ZrVF6 [Fm-3m] | HSE06 hybrid DFT | calculated energy gap 3.16 eV
beta-Ca₂SiO₄ | GW (G0W0@r²SCAN) | calculated energy gap 7.84 eV
orthorhombic Na₂ClO₄F [Ima2] | DD-r²SCANH | calculated energy gap 11.20 eV
monoclinic CuOHF [P2₁/c] | r2SCAN meta-GGA | calculated energy gap 0.93 eV
cubic Ir₃Ge₇ [Im3̄m] | r2SCAN meta-GGA | calculated energy gap 0.00 eV; vs measured: band gap 0 eV (a metal, no gap)
monoclinic Lu₃Ta₂O₁₀H [Pc] | r²SCANh | calculated energy gap 5.28 eV
tetragonal Bi₂MnLi₃ [I4̄2d] | r²SCAN+rVV10 | calculated energy gap 0.00 eV
Ba2VMoO6 [I4/mmm] | r²SCAN+U | calculated energy gap 0.94 eV
monoclinic Ac₂SrTe₄ [C2/m] | r²SCAN+rVV10 | calculated energy gap 1.91 eV
tetragonal AlBeRh [P4/nmm] | r2SCAN meta-GGA | calculated energy gap 0.00 eV
NaW2O6 [Cmcm] | r2SCAN meta-GGA | calculated energy gap 0.00 eV
BeCO3 [P42/mnm] | HSE06 hybrid DFT | calculated energy gap 7.66 eV
tetragonal Al₅CuZr₂ [I4/mmm] | DFT (PBE) | calculated energy gap 0.00 eV
hexagonal MoBeN₂ [P6₃mc] | HSE06 hybrid DFT | calculated energy gap 1.68 eV
monoclinic MgB₂F₈ [P2₁] | DD-r²SCANH | calculated energy gap 15.53 eV
trigonal AlLiGeN₂ [P3̄m1] | r²SCAN+rVV10 | calculated energy gap 1.61 eV